When Ba2LuAlSe5 (P-1) is calculated with r2SCAN+rVV10, the NN Al–Se separation is 2.34 Å, the NN Lu–Se separation is 2.74 Å and the NN Ba–Se separation is 3.21 Å.
When Y2CrO6 (C2/c) is calculated with DFT-HSE06, the calculated energy gap is 3.1 eV.